DFT results

r²SCAN predicts that an extra lanthanum atom in a borosilicate glass with four B to 15 Si atoms (charge 0, mean over cells' lowest sites) (remark: this method missed its lab check; the glass is a bond-switching model) has a distance from La to its nearest atom of 2.18 Å.